Computed values

DFT-r2SCAN predicts that Sc5Sn [Cmmm] has a reflectance (450 nm) of 43 %, a reflectance (550 nm) of 47 %, a reflectance (633 nm) of 51 % and a reflectance (650 nm) of 52 %.